Formula & Symmetry & Functional & Result \\
\hline
O$_{12}$PaRb$_2$Te$_3$ & No. 166 & DFT-r2SCAN & unscreened Drude plasma energy 2.03 eV; lowest unscreened intraband plasma energy over electric-field directions 0.32 eV; lowest plasmon excitation energy 1.27 eV; interband absorption onset energy 3.27 eV; transparency bandwidth above the plasmon resonance 2.00 eV; solar absorptance α$_s$ (opaque) 79 % \\
Ag$_2$Al$_3$Ga$_4$ & No. 2 & DFT-r2SCAN & unscreened Drude plasma energy 6.73 eV; lowest unscreened intraband plasma energy over electric-field directions 6.24 eV; lowest plasmon excitation energy 13.78 eV; −Re(ε)/Im(ε) at a wavelength of 633 nm 0.89; solar absorptance α$_s$ (opaque) 18 %; daylight transmission at 10 nm thickness 10 % \\
BiIn$_7$Sn$_4$ & No. 12 & DFT-r2SCAN & unscreened Drude plasma energy 7.06 eV; lowest unscreened intraband plasma energy over electric-field directions 6.33 eV; lowest plasmon excitation energy 12.45 eV; −Re(ε)/Im(ε) at a wavelength of 633 nm 1.2; solar absorptance α$_s$ (opaque) 16 %; daylight transmission at 10 nm thickness 12 % \\
Mg2Zn3Ga & Cm & DFT-r2SCAN & unscreened Drude plasma energy 7.32 eV; lowest unscreened intraband plasma energy over electric-field directions 7.07 eV; lowest plasmon excitation energy 12.64 eV; −Re(ε)/Im(ε) at a wavelength of 633 nm 0.14; solar absorptance α$_s$ (opaque) 26 %; daylight transmission at 10 nm thickness 9 % \\
Sc3IrPd2Sn3 & P-62m & DFT-r2SCAN & unscreened Drude plasma energy 3.09 eV; lowest unscreened intraband plasma energy over electric-field directions 1.36 eV; lowest plasmon excitation energy 14.07 eV; solar absorptance α$_s$ (opaque) 49 %; daylight transmission at 10 nm thickness 18 %; spectral width of the hyperbolic regime 0.51 eV \\
Al$_4$CuRhSr$_2$ & No. 38 & DFT-r2SCAN & unscreened Drude plasma energy 3.85 eV; lowest unscreened intraband plasma energy over electric-field directions 3.15 eV; lowest plasmon excitation energy 12.80 eV; −Re(ε)/Im(ε) at a wavelength of 633 nm 0.58; solar absorptance α$_s$ (opaque) 41 %; daylight transmission at 10 nm thickness 45 % \\
Ba$_2$LaO$_6$Rh & No. 225 & DFT-r2SCAN & unscreened Drude plasma energy 1.60 eV; lowest plasmon excitation energy 0.79 eV; transparency bandwidth above the plasmon resonance 0.50 eV; solar absorptance α$_s$ (opaque) 80 %; daylight transmission at 10 nm thickness 78 %; average interband contribution to Im(ε) in the 800–2500 nm range 0.59 \\
B$_2$CaLaPd$_2$Pt$_6$ & No. 191 & DFT-r2SCAN & unscreened Drude plasma energy 4.08 eV; lowest unscreened intraband plasma energy over electric-field directions 3.67 eV; lowest plasmon excitation energy 20.96 eV; −Re(ε)/Im(ε) at a wavelength of 633 nm 0.17; solar absorptance α$_s$ (opaque) 40 %; daylight transmission at 10 nm thickness 27 % \\